First-principles data

r2SCAN+rVV10 run on CF2 on amorphous SiO2 with 4.1 Si-CH3 groups/nm², coverage 0.69 × 10¹⁴ cm⁻², molecular state (remark: one small patch, and a learned potential made the glass; at best metastable, as a reacted form is lower in r2SCAN+rVV10) finished: net Bader charge on the adsorbate = -0.01 e, vacuum level shift on adsorption = 0.10 eV
rev-vdW-DF2 run on SiH3SiH2 on O-precovered Ru(0001) (11.8 O/nm²), in-plane cell area 1.02 nm² finished: net Bader charge on the adsorbate = 0.37 e, work function change on adsorption = -0.63 eV, highest harmonic wavenumber of the adsorbate = 2192 cm-1